| compound | symmetry | case | theory | remark | result |
|---|---|---|---|---|---|
| Sn₂BeMgP₄ | I4̄ | valence-band holes | HSE06 + spin-orbit coupling | - | maximum power factor per unit relaxation time (PF/τ) for Seebeck magnitudes ≥ 100 μV/K at 300 K 13 ×10¹⁰ W/(m K² s) |
| CuPt-ordered InGaAs2 | R3m | electrons | HSE06 + spin-orbit coupling | - | maximum power factor per unit relaxation time (PF/τ) for Seebeck magnitudes ≥ 100 μV/K at 600 K 2.2 ×10¹⁰ W/(m K² s); maximum power factor per unit relaxation time (PF/τ) for Seebeck magnitudes ≥ 100 μV/K at 900 K 4.5 ×10¹⁰ W/(m K² s) |
| Na₃BS₃ | C2/c | valence-band holes | HSE06 + spin-orbit coupling | - | (PF/τ)_max (300 K) 22 ×10¹⁰ W/(m K² s); (PF/τ)_max (600 K) 37 ×10¹⁰ W/(m K² s); (PF/τ)_max (900 K) 39 ×10¹⁰ W/(m K² s) |
| La₆BO₆N₃ | Cmcm | valence-band holes | HSE06 + spin-orbit coupling | - | (PF/τ)_max (300 K) 9.0 ×10¹⁰ W/(m K² s); (PF/τ)_max (600 K) 12 ×10¹⁰ W/(m K² s); (PF/τ)_max (900 K) 14 ×10¹⁰ W/(m K² s) |
| CaSn(BO3)2 | R-3 | holes | r2SCAN + spin-orbit coupling | - | (PF/τ)_max (300 K) 25 ×10¹⁰ W/(m K² s); (PF/τ)_max (600 K) 38 ×10¹⁰ W/(m K² s); (PF/τ)_max (900 K) 42 ×10¹⁰ W/(m K² s) |
| Ni2In-type CaF₂ | P6₃/mmc | electrons as charge carriers | HSE06 + spin-orbit coupling | - | (PF/τ)_max (300 K) 3.5 ×10¹⁰ W/(m K² s); (PF/τ)_max (600 K) 9.7 ×10¹⁰ W/(m K² s); (PF/τ)_max (900 K) 17 ×10¹⁰ W/(m K² s) |
| Cu₃AsSe₂S₂ | Fmm2 | valence-band holes | r2SCAN + spin-orbit coupling | The undoped crystal's own electrons and holes change the coefficient by 10 μV/K or more up to 10²¹ per cm³ at 300 K, up to 10²¹ at 600 K and up to 10²¹ at 900 K, and the second set's often at heavier doping and lower temperature too. Those values hang on the overlap, and on giving electrons and holes the same relaxation time. r2SCAN can close a real gap | (PF/τ)_max (300 K) 7.4 ×10¹⁰ W/(m K² s); (PF/τ)_max (600 K) 24 ×10¹⁰ W/(m K² s); (PF/τ)_max (900 K) 37 ×10¹⁰ W/(m K² s) |
| Mg(H2PO4)2·2H2O | P21/c | holes | r2SCAN + spin-orbit coupling | The holes are so heavy that they may hop rather than move in bands, which the calculation assumes | (PF/τ)_max (300 K) 5.9 ×10¹⁰ W/(m K² s); (PF/τ)_max (600 K) 5.0 ×10¹⁰ W/(m K² s); (PF/τ)_max (900 K) 4.1 ×10¹⁰ W/(m K² s) |